Simulation summary

## Ag2B (P6_3/mmc)
r2SCAN+SOC results
formation enthalpy: 0.8 eV/atom